DFT results

According to DFT-LDA, CrVCN in P4/mmm, no. 123 (on the lattice of CrTiCN) has a mean density of states in a window of roughly ±0.2 eV centred on EF of 0.949 states/eV per atom, an average band velocity magnitude at EF of 2.713 10⁵ m/s, a spin polarization around the Fermi energy of 17.29 % and a highest spin magnetic moment among all atomic sites of 0.685 Bohr magnetons.
At the revPBE+D3(BJ) level, K4NaAgCl6 in Cmmm, no. 65 (+1.12% shear strain between [010] and [001]) shows a CBM effective mass of 0.54 m0.